Calculated properties

Q: What does r2SCAN give for TaAl3 (tantalum trialuminide) (I4/mmm) (D0₂₂ lattice under equibiaxial tension in (100), out-of-plane stress relaxed) (remark: past the first instability in r2SCAN)?
A: The Ta-Al bond length (most elongated bond) under a biaxial strain of 9% is 3.144 Å, the Ta-Al bond length (most elongated bond) under a biaxial strain of 10% is 3.177 Å, the Ta-Al bond length (most elongated bond) under a biaxial strain of 11% is 3.207 Å and the Ta-Al bond length (most elongated bond) under a biaxial strain of 12% is 3.231 Å.

Q: What does HSE06 give for Si_Mo point defect in suspended monolayer MoSi2N4 (remark: a charge is only barely stable; such values missed their lab check)?
A: The E(1+/0) - E_VBM is 0.13 eV, the E_CBM - E(1+/0) is 2.15 eV and the ε(+1/0) vs. vacuum is -5.66 eV.

Q: What does RPBE on r2SCAN+rVV10 geometries give for a zero-bias junction of FE ZrO2(001) (Pca2_1) with Ti-terminated TiB2(0001) on both sides (sharp-interface monodomain model, 8 cation planes, TiB2 (AlB2 prototype) strained to the film's in-plane cell, cubic fluorite reference for P) (remark: the same calculation in HSE06 missed its lab check; the film became distorted at an interface)?
A: The Φn (P pointing away from the interface) is 0.68 eV, the electron Schottky barrier height with polarization pointing toward the interface is 0.33 eV, the EF − EV at the interface that the polarisation points away from is 3.26 eV and the Schottky barrier for holes ΦBp (P toward the contact) is 3.61 eV.

Q: What does PBEsol + transition-state theory with r2SCAN vibrations give for the Si vacancy on the Mo/Si-terminated (110) surface of C11b MoSi2 (bulk-truncated surface) (remark: the same calculation in r2SCAN missed its lab check on pure metals' adatoms; this ideal face wouldn't be stable in equilibrium; may not be converged with the cell's size)?
A: The log₁₀ δD (surface mass transport, cm³/s, 100 °C, across [-110], stoichiometric) is -36.9, the log₁₀ δD (surface mass transport, cm³/s, 300 °C, across [-110], stoichiometric) is -27.7 and the log₁₀ δD (surface mass transport, cm³/s, 400 °C, across [-110], stoichiometric) is -25.1.